First-principles data

| Formula | Symmetry | Case | Method | Nearest-neighbor Fe-Sb distance (charge state +2) [Å] | Nearest-neighbor Fe-Ga distance (charge state +1) [Å] |
|---|---|---|---|---|---|
| GaAlSb2 | P-4m2 | interstitial Fe, an ordered alloy | DD-RSH-CAM | 2.74 | 2.65 |